Formula & Symmetry & System & Theory & Remark & Result \\
\hline
gaseous LaCp2(SH) & - & name: bis(cyclopentadienyl)(sulfanyl)lanthanum & ωB97M-V//ωB97X-D3(BJ) & - & change in the cation's energy on relaxing from the neutral's geometry -0.72 eV; change in the anion's energy on relaxing from the neutral's geometry -0.11 eV \\
the reaction HCOOH* → COOH* + H* on Ru(10-15) precovered with 0.6 cymene per nm² & - & 1.69 nm² cell, cymene: p-cymene & harmonic transition-state theory on RPBE//rev-vdW-DF2 & an adsorbed state may be short-lived; the search may have missed a lower arrangement of the layer & log10 of the forward rate constant in s⁻¹ (200 °C) 11.1; log10 of the forward rate constant in s⁻¹ (300 °C) 11.6; log10 of the forward rate constant in s⁻¹ (400 °C) 11.9 \\
bilayer of WSiGeN4 (N-Si-N-W-N-Ge-N from the bottom) on WSi2N4 in AbBcBbA BaAcAaB stacking & - & site order bottom to top, uppercase = anion, coherently strained layers & optB86b-vdW & not checked against measurements & interlayer spacing between the facing atomic planes 2.867 Å; electrostatic potential step (vacuum above minus below) -542.9 mV; interlayer shear mode of rigid layers 20.9 cm-1; interlayer breathing mode of rigid layers 28.3 cm-1 \\
polar Pca2₁ Hf₀.₂₅Zr₀.₇₅O₂ containing Ca on 6.25% of cation sites together with compensating O-site vacancies on 3.12% of O sites & - & stress-free cell, one SQS of composition Zr₂₃Hf₇Ca₂O₆₂, uniform +P to -P reversal, polar ↔ spacer layers & DFT (r2SCAN) & not checked against measurements & switching barrier 46.5 meV per formula unit; energy of the reversed state relative to the start, with the dopants left in place 39.6 meV per formula unit; spontaneous polarization (half the charge switched along c) 42.0 μC/cm² \\
HfO₂:(Y,H) in the polar Pca2₁ phase, 3.12% cation-site Y and 1.56% anion-site H & - & no applied stress, one SQS realization with cell contents Hf₃₁YO₆₃H & hybrid DFT (HSE06) & not checked against measurements & Hill bulk modulus 218 GPa; Hill shear modulus 116 GPa \\
ScAl7N8 & Cm & Pb on Sc's site, an ordered alloy & hybrid DFT (HSE06) & a charge may not be stable; this method missed its lab check on levels & emission width at 300 K (hole capture at charge 0) 0.65 eV \\
ZrN (zirconium nitride) & Fm3̄m & under [111] uniaxial tensile stress & DFT-PBEsol & - & true tensile stress (at 1% tensile strain) 3.23 GPa; true tensile stress (at 2.5% tensile strain) 8.09 GPa; true tensile stress (at 5% tensile strain) 16.1 GPa; true tensile stress (at 7.5% tensile strain) 24.1 GPa; true tensile stress (at 10% tensile strain) 32.1 GPa; true tensile stress (at 12.5% tensile strain) 39.8 GPa \\
rutile magnesium fluoride & - & Ba-for-Mg substitution & DFT (r2SCAN) & - & distance from the Ba atom to its nearest neighbour, F (charge +1) 2.39 Å; displacement of the Ba atom from the lattice site (charge +1) 0.39 Å; distance from the Ba atom to its nearest neighbour, F (charge 0) 2.37 Å; displacement of the Ba atom from the lattice site (charge 0) 0.23 Å \\
WSi₂ (tungsten disilicide) & I4/mmm & C in an interstitial position, additional low-energy C_i geometry, neighbours W ×2 and Si ×4, nearest pristine-lattice W site at 1.61 Å & DFT (r2SCAN) & - & Bader charge of C -2.07 e; Bader volume of C 10.6 Å³ \\
initially clean Pd(111) after adsorption of 11.4 Cl atoms per nm² & - & reaction 1/2 Cl2(g) → Cl(surface), 0.79 nm² supercell & RPBE//r2SCAN+rVV10 & r2SCAN+rVV10 missed its lab check; a rebuilt layer, which a real surface needn't reach; its electronic state is in doubt; r2SCAN+rVV10's magnetism here may be an artefact & mean reaction energy (from zero up to this coverage) -0.80 eV; mean reaction energy (from 7.6 per nm² up to this coverage) -0.64 eV \\
breaking of the Si-Sn bond in a cluster model of SiGeSn, SiH₂(OH)-SnH₃, on reaction with HF₂⁻ in the aqueous phase & - & microsolvated by 3 extra waters, 1 mol/L etchant, associative route & ωB97M-V/C-PCM//B3LYP-D4 & this method missed its lab check; in ωB97M-V/SMD it lies below a neighboring minimum, so is no barrier from that side & Gibbs energy of the second transition state relative to the separated reactants (Si-Sn breaks, 25 °C) 16.4 kJ/mol; Gibbs energy of the fourth transition state relative to the separated reactants (H transfer, 25 °C) -14.9 kJ/mol \\
bare, unpassivated (001) surface of the monoclinic polymorph of HfO₂ & - & C atom (bonded to 3 H and C; one of 2 alike) of intact adsorbed acetylacetone (enol), θ = 0.95 nm⁻² & PBEsol ΔSCF on r2SCAN+rVV10 geometries & not checked against measurements; the surface is metastable, as it has a lower form; at best metastable, as a reacted form is lower; a bond of the surface opens & core-level C 1s binding-energy shift (relative to C bonded to 3 H and C in gaseous Hacac, a mean over 2 such atoms) -0.94 eV \\
In on Si's site near the interface of amorphous SiO2 on amorphous InGaZnO4 & - & 5.8 Å into the amorphous SiO2 from interface 2, at a site bonded to 4 O, Fermi level at the VBM of amorphous InGaZnO4, against tetragonal In and Si & hybrid DFT (HSE06) & one site in one model; a hybrid's energy for a metal is a doubtful reference; not checked against measurements & formation energy (charge 0) 7.81 eV; formation energy (charge -1) 8.76 eV \\
InGaZnO₄ (amorphous, quench rate = 3 K/ps) & - & 96 O atoms, quenched structure 6, no defects & DFT (r2SCAN) & not checked against measurements; a learned potential made the glass & mean initial-state O 1s binding-energy shift (of the 4 bonded to 2 In and 2 Zn, relative to the mean of all) -0.09 eV; mean initial-state O 1s binding-energy shift (of the 5 bonded to 3 In and 1 Ga, relative to the mean of all) 0.12 eV; mean initial-state O 1s binding-energy shift (of the 3 bonded to 3 In and 1 Zn, relative to the mean of all) -0.34 eV; mean initial-state O 1s binding-energy shift (of the 8 bonded to 1 In and 2 Ga, relative to the mean of all) 0.22 eV; mean initial-state O 1s binding-energy shift (of the 14 bonded to 1 In, 1 Ga and 1 Zn, relative to the mean of all) -0.10 eV; mean initial-state O 1s binding-energy shift (of the 10 bonded to 1 In, 1 Ga and 2 Zn, relative to the mean of all) 0.04 eV \\
amorphous indium gallium oxide with an atomic In:Ga ratio of 1:5 & - & Ga atom (bonded to 5 O; 3.11 Å from the defect) at an O vacancy (charge +2; the missing O was bonded to 1 In and 2 Ga; nearest metals Ga at 2.4 Å, Ga at 2.6 Å, In at 2.6 Å, In at 3.0 Å and Ga at 3.1 Å) & LAK on r2SCAN geometries & such values missed their lab check; a learned potential made the glass; includes a lasting rearrangement of the glass & quadrupole coupling C_Q of ⁷¹Ga -12.8 MHz \\
the reaction Al(acac)I2* → Al(acac)I* + I* on Al-terminated NiAl(100) & - & acac: acetylacetonate & rev-vdW-DF2 & the barrier may be too low, as DFT didn't follow the whole path & Al-I distance in the transition state (breaking bond) 3.25 Å; magnitude of the transition state's imaginary frequency (rigid slab) 20 cm-1; net Bader charge on the adsorbate in the transition state -2.00 e; zero-point correction to the forward barrier 0.01 eV \\
amorphous indium zinc oxide with an atomic In:Zn ratio of 2:1 & - & O atom (bonded to 2 In and 2 Zn at 1.90 to 2.34 Å), quenched structure 7, no defects & HSE06 on r2SCAN geometries & such values missed their lab check; a learned potential made the glass & quadrupole coupling C_Q of ¹⁷O -1.72 MHz \\
ZrSSe/SnSe₂ heterobilayer (top/bottom) in AbC/AcB stacking, upper layer Se-Zr-S bottom to top & - & site order bottom to top, uppercase = anion, coherently strained layers & rev-vdW-DF2 with spin-orbit coupling & not checked against measurements & valence band maximum relative to the vacuum above (at Γ) -5.794 eV; share of the valence band maximum on layer 1 from the bottom 94 %; share of the valence band maximum on layer 2 from the bottom 6 %; conduction band minimum relative to the vacuum above (at M) -5.331 eV; share of the conduction band minimum on layer 1 from the bottom 38 %; share of the conduction band minimum on layer 2 from the bottom 62 % \\
polar orthorhombic (Pca21) Hf0.25Zr0.75O2 with Gd on 6.25% of the cation sites and compensating vacancies on 1.56% of the O sites & - & stress-free, one quasi-random Zr23Hf7Gd2O63 cell, uniform polarization reversal with oxygen crossing the cation planes, through Pbcm & HSE06 on r2SCAN+rVV10 geometries & not checked against measurements & switching barrier 164.8 meV per formula unit \\
the gas-phase ligand exchange WH3(O)Cl + BH3 → WH4(O) + BH2Cl & - & - & collision-limit rate theory on PBE0-D3(BJ)//ωB97X-D3(BJ) & not checked against measurements; no saddle was found, and the real rate may be far lower; the pair may be trapped as a complex & log10 of an upper bound on the rate constant in cm³ molecule⁻¹ s⁻¹ (100 °C, high-pressure limit) -21.6; log10 of an upper bound on the rate constant in cm³ molecule⁻¹ s⁻¹ (200 °C, high-pressure limit) -18.8; log10 of an upper bound on the rate constant in cm³ molecule⁻¹ s⁻¹ (300 °C, high-pressure limit) -17.0; log10 of an upper bound on the rate constant in cm³ molecule⁻¹ s⁻¹ (400 °C, high-pressure limit) -15.7 \\
wurtzite AlN & P63mc & C on N's site next to Y on Al's site, charge 0, spin 1/2, about C3v symmetry, nucleus: C with 3 Al at 1.94 Å and 1 Y at 2.22 Å, part of the defect and with the most spin & r2SCAN on HSE06 geometries & - & net spin on the atom (in its Voronoi cell) 0.693 electrons \\
NH₂/NH-terminated β-Si₃N₄(0001) (6.0 NH₂ nm⁻², 6.0 NH nm⁻²) & - & reaction N-H* + HfBr4 → N-HfBr3* + HBr (first ligand exchange), 1.50 nm² supercell & transition-state theory on rev-vdW-DF2//r2SCAN+rVV10 & r2SCAN+rVV10 missed its lab check on barriers; a lower path may exist; the products lie above the transition state & log10 of the rate constant of crossing the barrier in s⁻¹ (from the adsorbed state, 100 °C) 3.5; log10 of the rate constant of crossing the barrier in s⁻¹ (from the adsorbed state, 200 °C) 5.3 \\
cubic diamond (carbon) & - & B substitutional next to a Be substitutional, ground-state structure at each charge state q & hybrid DFT (HSE06) & - & lowest principal value of the elastic dipole (positive if it expands the crystal) (charge -1, Fermi level at the valence band top) 5.1 eV; middle principal value of the elastic dipole (positive if it expands the crystal) (charge -1, Fermi level at the valence band top) 23.1 eV; highest principal value of the elastic dipole (positive if it expands the crystal) (charge -1, Fermi level at the valence band top) 23.1 eV \\
amorphous multicomponent oxide with In, Ga and Zn cations in a mole ratio of 1:1:2 & - & O atom (of a hydroxyl; neighbours Ga at 1.87 Å (which has 4 O), Zn at 1.94 Å (4 O); H at 1.002 Å; 1.0 Å from the defect) at interstitial H (charge -1; as a hydroxyl; nearest metals Ga at 2.3 Å, Zn at 2.4 Å, In at 3.0 Å, Ga at 3.1 Å and In at 3.1 Å) & LAK on r2SCAN geometries & such values missed their lab check; a learned potential made the glass; it may ionize in a larger cell; metals trap two of the electrons, and in HSE06 such forms are almost never as stable as charge +1 & quadrupole coupling C_Q of ¹⁷O 6.84 MHz; field-gradient asymmetry η 0.45 \\
ordered Ga₀.₂₅Al₀.₇₅P & P4̄3m & Fe-for-Al substitution, ordered alloy & hybrid DFT (HSE06) & this method missed its lab check on levels & zero phonon line (electron capture at charge 0) 1.29 eV; relaxation energy (electron capture at charge 0) 0.13 eV; emission peak if radiative (electron capture at charge 0) 1.16 eV; emission width at 300 K (electron capture at charge 0) 0.19 eV \\
hexacoordinate site on the (100) face of ScF₃ & - & reaction Sc* + 3 F* + HCOOH(g) → Sc vacancy + ScF2(HCOO)(g) + HF(g) at a top Sc atom (originally bonded to 6 F), 1.62 nm² supercell & rev-vdW-DF2//r2SCAN+rVV10 & r2SCAN+rVV10 missed its lab check on which materials etch; includes a rearrangement of the surface; the vacancy's form may be peculiar to r2SCAN+rVV10 & overall reaction energy per atom removed 4.03 eV \\
RhAl (rhodium aluminide) & Pm3̄m & unsupported 0.43-nm-thick nanosheet with (111) faces, made, 5 atomic layers, symmetric Al termination & RPBE on rescaled r2SCAN geometries & this method missed its lab check on elements' work functions & work function 4.44 eV \\
Au/wurtzite ZnO(101̄0) (single adatom, bare surface) & - & - & HSE06+D3(BJ)//r2SCAN+rVV10 & the same calculation in r2SCAN+rVV10 missed its lab check on metal adatoms & adsorption energy from the free atom (negative if bound) -1.414 eV \\
gas-phase ion-pair formation e⁻ + PH(NEt2)2 → PH(NEt2)⁻ + NEt2⁺ (rearranged) + e⁻ & - & - & r2SCAN-D4//ωB97X-D3(BJ) & not checked against measurements & thermochemical threshold energy at 0 K 7.06 eV \\
Hf & P63/mmc & Cl migration by the interstitial mechanism, in the fastest direction, within the (001) plane, under 1 bar each of HCl and H2, as if the solution stayed dilute and no compound formed & RPBE + harmonic transition-state theory on rescaled r2SCAN geometries and vibrations & not checked against measurements & log10 of the permeability in atoms/(m s) (100 °C) -19.8; log10 of the permeability in atoms/(m s) (400 °C) -3.2; log10 of the permeability in atoms/(m s) (800 °C) 4.6 \\
GaN(101̄0) surface with one terminal Ga-F bond per top-layer Ga and one terminal N-H bond per top-layer N & - & etch step *GaF + HCl(g) → *GaF-Cl + H (on 1 N) (HCl splitting its H-Cl bond), cell area 0.99 nm² & r2SCAN+rVV10 & charges from the smooth valence density & total Bader charge of the atoms that came from the gas (at the transition state) -0.16 e; total Bader charge of the atoms that came from the gas (with the products adsorbed) -0.19 e \\
near-interface N_O in an a-HfO₂/a-In₃GaZn₂O₈ stack & - & z = 0.5 Å into a-HfO₂ (z = 0 at interface 1), bonding neighbors: 2 Hf, 1 In, 1 Zn & hybrid DFT (HSE06) & one site in one model; a metastable level; this method missed its lab check & vertical level above valence band of amorphous In3GaZn2O8 (charge 0 to -1) 1.96 eV; relaxation energy after the vertical transition (charge 0 to -1) 1.13 eV; vertical level above valence band of amorphous In3GaZn2O8 (charge -1 to 0) -0.17 eV; relaxation energy after the vertical transition (charge -1 to 0) 1.00 eV; mass-weighted displacement ΔQ between the charge states (0/-1) 4.7 amu^½ Å \\